Formula & Space group & Case & Theory & Remark & Result \\
\hline
hexagonal Sc$_{2}$GeTe & P6$_{3}$/mmc, No. 194 & +1.2% uniaxial strain along [11-20] & GGA-PBEsol & - & lowest Γ-point phonon frequency excluding acoustic modes (imaginary reported as negative) 78.54 cm-1 \\
CsCl-type CoZr & - & - & r²SCAN & not the ground state; without LO-TO splitting & highest optical phonon frequency at Γ 194 cm-1 \\